At the r2SCAN+rVV10 level, a-InGaZnO4 with surface OH (rearranged structure) after OH → Br exchange at 0.9 sites/nm² (1.16 nm² cell) (remark: from a provisional projection; one patch of a glass that a learned potential made) shows an avg. ICOHP (In–O back bonds, intact), before modification, surface In binding 1 added Br of -3.20 eV and a mean ICOHP of remaining indium–oxygen back bonds after the modification at surface In attached to 1 added Br of -3.13 eV.
At the PBEsol ΔSCF on r2SCAN+rVV10 geometries level, a Xe atom (bonded to Rh of the surface) of reacted XeF2 (split into Xe (on Rh) and 2 × F (on Rh)) on Rh(111) (clean surface) (coverage 1.01 per nm²) (remark: its lab check passed, but had no case like this; other products may be lower) shows a BE(Xe 3d5/2) relative to the Fermi edge with single-line experimental calibration of 669.71 eV.
According to r2SCAN with semicore states, a Zn atom (bonded to 4 O at 1.90 to 2.22 Å) in amorphous In-Ga-Zn oxide (In:Ga:Zn = 1:1:2) (defect-free, quenched sample 1) (remark: such values missed their lab check; a learned potential made the glass; the sign means little, as η is near 1) has a ⁶⁷Zn NMR quadrupolar coupling parameter C_Q of 30.3 MHz.
At the DFT (r2SCAN) level, an interstitial N2 molecule in amorphous Ga2O3 (at a site beside a void where it rests at charge 0 as an N2 molecule, with N bonded to no metal, and N bonded to no metal, Fermi level at the conduction band minimum, against N2 gas) (remark: a learned potential made the glass; not checked against measurements; without dispersion; one site in one model) shows an energy required to form the defect in charge state 0 of 0.84 eV.